Simulation summary

Within r²SCAN, Mg2Cd2S3Se (space group R3m) is found to have an absorption edge at α = 10 μm⁻¹ of 3.678 eV, a reflectance at 589 nm of 17.10 %, a refractive index n (λ = 589 nm) of 2.410, an extinction coefficient κ (λ = 589 nm) of 0.006, a refractive index n (λ = 193 nm) of 2.420 and an extinction coefficient κ (λ = 193 nm) of 1.508.